Within LDA, a sheet of As (+2% biaxial strain in its plane) is found to have a mean normal membrane stress (tension positive) of 1.610 N/m.
Within GGA-PBE, a two-dimensional structure of tungsten(IV) sulfide (WS2) (isotropic in-plane strain of +2%) is found to have a mean normal membrane stress (tension positive) of 2.569 N/m.